Calculated properties

Hf3Te2Se in R32 / PET-OMat-S (machine-learned potential) / lowest zone-centre optic mode frequency (negative when imaginary): 89.39 cm⁻¹
K<sub>2</sub>CaCl<sub>4</sub> in C2/m, no. 12, +1% biaxial strain parallel to (010) / r2SCAN / total (electronic + ionic) dielectric constant: 6.2
BaNi<sub>2</sub>Si<sub>2</sub>N in I4/mmm, no. 139 / PBEsol / theoretical electronic band gap: 0.00 eV
VCu in Pmma, no. 51 / vdW-DF / enthalpy of formation: 0.12 eV/atom